DFT results

Task: estimate the rev-vdW-DF2 result for the reaction CHCHCHCO* → CHCHCHC* + O* on Cu(111).
Answer: breaking C-O bond distance at the TS 2.11 Å, transition-state imaginary-mode wavenumber with immobile slab atoms, sign dropped 301 cm-1, q_ads(TS), net Bader charge -1.49 e and ZPE(TS) − ZPE(reactant state) -0.06 eV

Q: What does LAK + Landauer transport give for the complex stacking fault on (1 1 1) with displacement vector 1/6[1 1 -2] in L12 Al3Sc (remark: the same calculation in r2SCAN missed its lab check on pure metals' clean boundaries)?
A: The AR is 0.942 fΩ m², the ⟨R⟩, average electron reflection probability is 33.9 % and the Landauer–Büttiker conductance per unit area is 0.3596 ×10¹⁵ S/m².

Task: estimate the ωB97M-V//ωB97X-D3(BJ) result for the gas-phase dissociative electron attachment e⁻ + GeF4(PMe3) → GeF3(PMe3)⁻ (as loosely held pieces) + F (remark: not checked against measurements).
Answer: thermochemical onset at 0 K 1.81 eV

Q: What does rev-vdW-DF2//r²SCAN+rVV10 give for the reaction Ti* + F* + SiCl4(g) → TiCl* + SiFCl3(g) at a top Ti atom (originally bonded to 4 O and 2 F) on anatase TiO2(101) after fluorination to 10.3 F nm⁻² (1.16 nm² cell) (remark: not checked against measurements)?
A: The ΔE_uptake of the ligand is -0.30 eV.

Q: What does optB88-vdW//r²SCAN+rVV10 give for the reaction [C7H17NO2Si]H* + MoCl5 → [C7H17NO2Si]MoCl4* + HCl at a full inhibitor layer of (3-aminopropyl)triethoxysilane (bound by APTES + H* → SiC7H18NO2* + C2H6O; 1.4 per nm²) on amorphous SiO2 with 4.1 OH per 100 Å² of surface (1.45 nm² cell) (remark: not checked against measurements; one patch of a glass that a learned potential made; the separated products may be too high; the slab has a lower form)?
A: The reaction energy including product desorption, relative to the separated reactants is -0.42 eV.

Task: estimate the transition-state theory on PBE0-D3(BJ) result for the gas-phase reaction AlEt2Cl + H2O → AlEtCl(OH) + C2H6 (remark: not checked against measurements; the reactants first form a complex; the barrier from the reactants' complex may be much higher).
Answer: log10 of the pseudo-first-order rate constant in s⁻¹ at 100 Pa of co-reactant and 200 °C 4.5, log10 of the pseudo-first-order rate constant in s⁻¹ at 100 Pa of co-reactant and 300 °C 4.1 and log10 of the pseudo-first-order rate constant in s⁻¹ at 100 Pa of co-reactant and 400 °C 3.9

Q: What does harmonic transition-state theory on r²SCAN+rVV10//rev-vdW-DF2 give for the formation of Co(TMEDA)Cl* and Al(CH3)3Cl* from Co(TMEDA)Cl2* and Al(CH3)3* over Al/Co-terminated CoAl(110) (tmeda: tetramethylethylenediamine) (remark: the same calculation in rev-vdW-DF2 missed its lab check on barriers; the energy of spin polarization is rev-vdW-DF2's; the program warned about an electronic state; may be too high, as its change with spin is borrowed; only an estimate, as no saddle converged; the slab's lower magnetic state isn't used; further bonds break past the saddle)?
A: The log10 k_fwd (s⁻¹ per site, unit coverages) at 200 °C is -4.5, the log10 k_fwd (s⁻¹ per site, unit coverages) at 300 °C is -1.6, the log10 k_fwd (s⁻¹ per site, unit coverages) at 400 °C is 0.5 and the common logarithm of the rate constant of the back reaction in s⁻¹ per site, at 300 °C and unit coverages is -4.5.

Q: What does transition-state theory on rev-vdW-DF2//r²SCAN+rVV10 (no better than guessing on published processes) give for the initial uptake of MoO2Cl2 with no inhibitor on bare tetragonal W2N(001), of the β-Mo2N type versus amorphous HfO2 with 6.7 OH per nm² (precursor at 10 Pa) (remark: this method missed its lab check on sticking probabilities; first steps on ideal surfaces, not a film's selectivity; one patch of a glass that a learned potential made; the slab has a lower form; this approach missed its lab check on selectivity; uptake on W2N(001) may be too high)?
A: The lg of the uptake rate on W2N(001) relative to that on HfO2, at 250 °C is 0.0, the lg of the uptake rate on W2N(001) relative to that on HfO2, at 400 °C is 0.1 and the lg of the uptake rate on W2N(001) relative to that on HfO2, at 550 °C is 0.4.

Task: estimate the CCSD(T)//ωB97X-D3(BJ) result for the gas-phase dissociation Ta(NEt)H3 → TaH3 + NEt (remark: not checked against measurements).
Answer: ΔE_diss(0 K) 6.75 eV

Task: estimate the DD-PBE0 on r²SCAN geometries result for an extra K atom in amorphous SiOₓ with x = 1.5 (Fermi level at mid-gap) (remark: not checked against measurements; the glass is a bond-switching model).
Answer: minimum-energy charge state q 1 e

Task: estimate the scalar-relativistic MP2 result for an isolated neutral Sr–In atom pair (lowest electronic state found, classical scattering by the repulsive part of the potential, by centre-of-mass energy) (remark: not checked against measurements).
Answer: MTCS at 100 eV 5.27 Å², MTCS at 300 eV 3.23 Å², MTCS at 1000 eV 1.81 Å² and MTCS at 3000 eV 0.954 Å²

Task: estimate the transition-state theory on ωB97M-V//r²SCAN+rVV10 result for H2 adsorbed on amorphous Si3N4 surface with 4.3 NH2 and 4.3 NH groups per nm² after MoO2Br2 reacts with N-H* to form N-MoO2Br* and release HBr (1.16 nm² cell, gas at 10 Pa) (remark: not checked against measurements; one patch of a glass that a learned potential made; the precursor's own reaction is doubtful; the slab has a lower form).
Answer: log10 θ_eq of the intact molecule at 250 °C, neglecting reactions -7.4

Q: What does optB88-vdW//rev-vdW-DF2 give for Ru(cymene)(chd) adsorbed on Ru(0001) precovered with 5.0 H per nm² (1.59 nm² cell, chd: 1,3-cyclohexadiene, cymene: p-cymene) (remark: the same calculation in rev-vdW-DF2 missed its lab check on clean surfaces; the search may have missed a lower arrangement of the layer)?
A: The ΔE_ads (negative for stable adsorption) is -1.67 eV and the adsorption energy difference from the bare surface (positive if weaker) is 0.09 eV.

Q: What does LDA on r²SCAN+rVV10 geometries give for the 180° polarization domain wall on the (110) plane of orthorhombic HfO2 (space group No. 29, Pca2_1) (with the tetragonal pattern reversed and the polar layers in register) (remark: not checked against measurements)?
A: The domain wall energy is 165.3 mJ/m² and the DW motion barrier for a uniform one-step displacement of the whole wall, O confined to its cation tetrahedron is 644.9 mJ/m².

Q: What does HSE06-D3(BJ)//r²SCAN+rVV10 give for the reaction Zr* + 4 F* + Hacac(g) → Zr vacancy + ZrF3(acac)(g) + HF(g) at a top Zr atom (originally bonded to 6 F) on ZrF4 in amorphous form (1.39 nm² cell) (remark: r2SCAN+rVV10 missed its lab check on which materials etch; one site of one small amorphous model)?
A: The overall reaction energy per atom removed is 2.50 eV.

Q: What does DFT (r2SCAN) give for an O atom (bonded to 3 In and 1 Zn; 2.92 Å from the defect) at interstitial H (charge +1; as a hydroxyl; nearest metals Zn at 2.4 Å, Zn at 2.5 Å, Zn at 2.6 Å, Ga at 2.6 Å and In at 2.6 Å) in amorphous InGaZnO4 (cooled at 270 K/ps) (remark: not checked against measurements; a learned potential made the glass; without the cell's charged background, about 0.2 eV higher per unit of positive charge; with the core hole its sign may differ)?
A: The initial-state O 1s core-level shift (CLS) from the mean O binding energy in the defect-free film is 0.29 eV and the initial-state O 1s core-level binding energy shift relative to the same atom in the defect-free structure is 0.17 eV.

Q: What does HSE06 on r²SCAN+rVV10 geometries give for polar orthorhombic (Pca21) ZrO2 with Y on 6.25% of the cation sites and compensating vacancies on 1.56% of the O sites ((001) film at -1% biaxial strain, one quasi-random Zr30Y2O63 cell, uniform polarization reversal through the tetragonal structure)?
A: The calculated band gap (at the transition state) is 5.18 eV.

Task: estimate the r²SCAN on HSE06 geometries result for C on Si's site next to interstitial N in diamond cubic Si [Fd-3m] (charge 0, spin 1/2, about C1 symmetry, nucleus: C with 4 Si at 1.91 to 2.01 Å, part of the defect, 1.91 Å from the atom with the most spin) (remark: in a test radical the isotropic part was over 25% off the all-electron value).
Answer: ¹³C Fermi contact term a 37.5 MHz and b(¹³C) (where A∥ = a + 2b) 2.49 MHz

Q: What does DFT (r2SCAN) give for an O atom (bonded to 1 In, 1 Ga and 1 Zn; 2.72 Å from the defect) at an O vacancy holding one H (charge -1; as H on metal; the missing O was bonded to 2 In and 1 Zn; nearest metals In at 2.0 Å, Zn at 2.3 Å, In at 2.5 Å, Ga at 2.8 Å and Ga at 3.4 Å) in amorphous multicomponent oxide with In, Ga and Zn cations in a mole ratio of 3:2:1 (remark: not checked against measurements; a learned potential made the glass; it may ionize in a larger cell; metals trap two of the electrons, and in HSE06 such forms are almost never as stable as charge +1; without the cell's charged background, about 0.2 eV higher per unit of positive charge; with the core hole its sign may differ)?
A: The initial-state O 1s core-level shift (CLS) from the mean O binding energy in the defect-free film is -0.18 eV and the initial-state O 1s core-level binding energy shift relative to the same atom in the defect-free structure is 0.47 eV.

Task: estimate the HSE06-D3(BJ)//r²SCAN+rVV10 result for the reaction [CHO2]* + Mo(CO)6 → [CHO2]Mo(CO)5* + CO at a full inhibitor layer of HCOOH (bound by HCOOH + OH* → CHO2* + H2O; 4.5 per nm²) on amorphous Al2O3 with 7.2 OH per 100 Å² of surface (1.11 nm² cell) (remark: not checked against measurements; one patch of a glass that a learned potential made; the slab has a lower form).
Answer: apparent activation energy relative to the separated reactants 0.73 eV, E_TS − E_IS, with the adsorbed state as initial state (IS) 1.38 eV, ΔE_rxn (separated reactants → adsorbed products) 0.10 eV and reaction energy including product desorption, relative to the separated reactants 0.20 eV

Q: What does HSE06 on r²SCAN+rVV10 geometries give for Hf0.5Zr0.5O2:Mg (6.25 cat%) in the monoclinic P21/c phase with compensating V_O on 3.12% of sites (stress-free, one quasi-random Hf15Zr15Mg2O62 cell) (remark: not checked against measurements)?
A: The relative energy (polar Pca2_1 phase = 0) is -66.2 meV per formula unit.

Task: estimate the r²SCAN + Boltzmann transport with a constant relaxation time result for orthorhombic V3GeN [Cmcm, No. 63] (r2SCAN structure, axes a < c < b) (remark: this method missed its lab check on Hall coefficients for a constant mean free path; a lower, magnetic state may exist; a component's sign depends on the scattering that is assumed).
Answer: ordinary low-field Hall coefficient R_H for B ∥ a at 295 K (negative for electrons) -1.13 ×10⁻¹⁰ m³/C, normal Hall coefficient at 295 K (low field along b, negative for n-type conduction) -1.46 ×10⁻¹⁰ m³/C, ordinary part of the weak-field Hall coefficient at 295 K for H//c (R_H < 0 if electron-like) -4.81 ×10⁻¹⁰ m³/C and directional mean of the ordinary Hall coefficient for ω_cτ ≪ 1 at 295 K (R_H < 0 for electrons) -2.47 ×10⁻¹⁰ m³/C

Q: What does DFT (r2SCAN) give for Y-doped rocksalt AlN with 16.7% of the cation sites substituted (stress-free, one quasi-random Al40Y8N48 cell) (remark: the same calculation in r2SCAN+rVV10 missed its lab check)?
A: The total energy relative to the wurtzite structure is 406.0 meV per formula unit.

Q: What does optB86b-vdW on r²SCAN geometries give for vacancy-mediated migration of Ru in orthorhombic Mo2C [Pbcn, No. 60] (on Mo's site, paired with a vacancy of Mo, axes a < c < b) (remark: the same calculation in r2SCAN missed its lab check; a lower path may be missing)?
A: The Q at fixed vacancy concentration is 2.35 eV.